r2SCAN+rVV10 gives La2InGe2 [No. 127] a volume of 26 Å³ per atom.
r2SCAN+rVV10 predicts that NbRhSb(101) surface [No. 62] has a surface energy of 1.5 J/m².
r2SCAN+rVV10 gives KFe(CN)3(100) surface [No. 225] (spin polarisation off) (remark: may be polar) a surface energy of 0.7 J/m².
DFT (r2SCAN) gives SmPt3Si [P4mm] a density of 14.09 g/cm³, an energy above competing phases of -30 meV/atom and a states at Fermi level of 0.47 per eV per atom.
r2SCAN+rVV10 predicts that Hf2Cd [No. 139] (spin polarisation off) has an energy of formation of -0.1 eV per atom.
DFT (r2SCAN) predicts that SrNiSi2 [No. 63] has a density of 4.61 g/cm³, an energy above competing phases of 4 meV/atom, a cohesive energy of 4.47 eV/atom and a states at Fermi level of 0.45 per eV per atom.
DFT (r2SCAN) predicts that Ba2CaBiO6 [No. 225] has a computed band gap of 0.0 eV.
r2SCAN+rVV10 predicts that CuTcO4 [No. 63] has a computed least direct gap of 0.55 eV.